First-principles data

Crystal	System	Method	Remark	σ_ion (total, electron impact, 12 eV) [Å²]	σ_ion (total, electron impact, 15 eV) [Å²]	σ_ion (total, electron impact, 20 eV) [Å²]	σ_ion (total, electron impact, 30 eV) [Å²]	σ_ion (total, electron impact, 50 eV) [Å²]	σ_ion (total, electron impact, 70 eV) [Å²]
gaseous HfF4(SMe2)	name: (dimethyl sulfide)tetrafluorohafnium	binary-encounter-Bethe (BEB) theory on Hartree-Fock orbitals with an ωB97M-V threshold	not checked against measurements; Hartree-Fock's electronic state may differ from DFT's	0.240	0.785	2.99	7.79	12.6	14.4
gaseous ZrCl4(NH3)	name: amminetetrachlorozirconium	binary-encounter-Bethe (BEB) theory on Hartree-Fock orbitals with an ωB97M-V threshold	not checked against measurements; Hartree-Fock's electronic state may differ from DFT's	0.211	2.14	6.74	12.8	17.7	18.6
gaseous Ga(CF3)3	name: tris(trifluoromethyl)gallium	binary-encounter-Bethe (BEB) theory on Hartree-Fock orbitals with an ωB97M-V threshold	not checked against measurements	0.0280	0.374	1.22	5.16	10.4	13.0
gaseous MnBr3	name: manganese tribromide	binary-encounter-Bethe (BEB) theory on Hartree-Fock orbitals with an ωB97M-V threshold	not checked against measurements; its ionization threshold is unsure; Hartree-Fock's electronic state may differ from DFT's	0.647	2.87	6.39	10.7	13.8	14.1